compound & space group & functional & result \\
\hline
hexagonal ErInO$_{3}$ & - & r²SCAN & crystal density 8.01 g/cm³; energy relative to the most stable decomposition products 15 meV atom⁻¹ \\
Tl2ZnTe2 & Ibam & r²SCAN & crystal density 7.11 g/cm³; atomisation energy per atom 2.44 eV atom⁻¹ \\